{"formula": "amorphous In-Zn-O with In:Zn = 2:1", "case": "In atom (bonded to 5 O; 3.77 Å from the defect) at an O vacancy holding two H (charge 0; as two H on metals; the missing O was bonded to 2 In and 2 Zn; nearest metals Zn at 2.1 Å, In at 2.3 Å, In at 2.5 Å, In at 3.0 Å and Zn at 3.3 Å)", "xc": "DFT-r2SCAN", "remark": "not checked against measurements; a learned potential made the glass; includes a lasting rearrangement of the glass; with the core hole its sign may differ", "In 1s XPS binding energy shift (initial-state approximation) referenced to the mean of all In sites in the defect-free film [eV]": 0.30, "initial-state contribution to the In 1s binding energy shift, referenced to the same atom with no defect present [eV]": 0.17}